{"formula": "RuSi2", "sg": "Fm-3m", "xc": "WC", "DOS within ~0.2 eV of E_F [states/eV per atom]": 0.738, "mean Fermi velocity ⟨v_F⟩ [10⁵ m/s]": 5.738}
{"formula": "ordered TaAs₀.₅P₀.₅", "sg": "Imm2, #44", "case": "-3% equibiaxial strain in (001)", "xc": "rSCAN", "DOS within ~0.2 eV of E_F [states/eV per atom]": 0.116, "elastic strain energy [meV atom⁻¹]": 37.18, "direction-averaged in-plane stress σ_ip (positive for tension) [GPa]": -12.16}
{"formula": "Pd₃Ni₃GeSi₂", "sg": "P6̄, #174", "case": "+0.8% equibiaxial strain in (0001)", "xc": "WC", "DOS within ~0.2 eV of E_F [states/eV per atom]": 0.242}
{"formula": "RuCo₂Si₆", "sg": "P3̄m1, #164", "xc": "PBEsol", "DOS within ~0.2 eV of E_F [states/eV per atom]": 0.335}